Calculated properties

compound & space group & functional & remark & E_f [eV per atom] \\
\hline
Na2YGaS4 & I-4 & r²SCAN & - & -1.49 \\
Al2Ir & C2/m & r²SCAN & - & -0.60 \\
ZrRhPdCu & Pmmm & GGA-PBEsol & - & -0.64 \\
NbCu & P4/mmm & MS2 & - & 0.06 \\
NbRuRhGa & F-43m & r²SCAN & - & -0.53 \\
Zr4SeS & C2/m & HSE & - & -1.14 \\
Ba2RuH6 & Fm-3m & HSE & doubtful: it includes the strain energy of another functional's geometry & -0.69 \\
InB4P3As2 & I-4m2 & r²SCAN & - & -0.19 \\
Sc4Pt3 & R-3m & GGA-PBEsol & - & -1.09 \\
ScIn3Bi2O4 & Amm2 & r²SCAN & - & -1.40 \\
Cu2ZnSiS2Te2 & Fmm2 & HSE & - & -0.44 \\
CsYIn2I6 & R3 & r2SCAN+SOC & - & -1.34 \\